tetragonal MgO$_4$S [I$\bar{4}$] | DFT (PBEsol) | elastic stiffness coefficient c$_{33}$ 22.17 GPa | elastic stiffness coefficient c$_{44}$ 5.99 GPa | Hill-averaged Poisson ratio 0.213 | polycrystalline longitudinal sound velocity 3.330 km s⁻¹ | transverse sound velocity v$_t$ of the polycrystalline aggregate 2.010 km s⁻¹ | Debye temperature Θ$_D$ from the average sound velocity 255.7 K